Calculated properties

BEEF-vdW run on yttrium tungsten oxide Y3WO7 (space group C2221, orthorhombic), nitrogen incorporated on the oxygen sublattice (N(O)) (site 2 of 5), 1 in 28 finished: density of states within about 0.4 eV of the Fermi energy = 0.261 states/eV per atom
DFT (LDA) run on rubidium gallium bromide RbGaBr6 (space group P1, triclinic), sulfur incorporated on the bromine sublattice (S(Br)) (site 3 of 6), 1 in 18 finished: total magnetic moment per cell = 1 μB, largest local spin magnetic moment μ_spin = 0.367 μB